Simulation summary

According to DFT-r2SCAN, Si2O3(OH)2 (Cmc21) has a high-frequency dielectric constant ε_∞ (r2SCAN) of 2.15. According to DFT-r2SCAN, Rb2As3 (Fmmm) has a high-frequency dielectric constant ε_∞ (r2SCAN) of 5.08. At the DFT-r2SCAN level, LiInSe2 (R-3m) shows a high-frequency dielectric constant ε_∞ (r2SCAN) of 7.30. According to DFT-r2SCAN, PCl3 (Pnma) has a high-frequency dielectric constant ε_∞ (r2SCAN) of 2.84. In the lab, SrS (Fm-3m) shows an electronic permittivity of 4.36 (rock-salt). At the DFT-r2SCAN level, rock-salt SrS (Fm-3m) shows a high-frequency dielectric constant ε_∞ (r2SCAN) of 4.27. According to DFT-r2SCAN, Si2(CN2)N2 (Aea2) has a high-frequency dielectric constant ε_∞ (r2SCAN) of 3.34. According to DFT-r2SCAN, Hg2Cd3S4Cl2 (Cm) has a high-frequency dielectric constant ε_∞ (r2SCAN) of 5.45. In experiments on Ga2S3 (γ, F-43m), the electronic permittivity is 5.8 (298 K, infrared reflectivity). At the DFT-r2SCAN level, monoclinic Ga2S3 shows a high-frequency dielectric constant ε_∞ (r2SCAN) of 5.47. Experimentally, ZnO (P63mc) has an electronic permittivity of 3.7 (wurtzite, 298 K). According to DFT-r2SCAN, wurtzite ZnO (P63mc) has a high-frequency dielectric constant ε_∞ (r2SCAN) of 4.37. At the DFT-r2SCAN level, RbLiSi2O5 (P21) shows a high-frequency dielectric constant ε_∞ (r2SCAN) of 2.45. According to DFT-r2SCAN, BaMgSiO4 (P63) has a high-frequency dielectric constant ε_∞ (r2SCAN) of 2.80. According to DFT-r2SCAN, NaBeAs (P63/mmc) has a high-frequency dielectric constant ε_∞ (r2SCAN) of 7.11. According to DFT-r2SCAN, K2S3 (Cmc21) has a high-frequency dielectric constant ε_∞ (r2SCAN) of 3.81. According to DFT-r2SCAN, Ge2SbTe2 (R3m) has a high-frequency dielectric constant ε_∞ (r2SCAN) of 35.64. According to DFT-r2SCAN, Ba2AlSbO6 (Fm-3m) has a high-frequency dielectric constant ε_∞ (r2SCAN) of 4.07. According to DFT-r2SCAN, Cs2TeO3 (P31m) has a high-frequency dielectric constant ε_∞ (r2SCAN) of 3.00.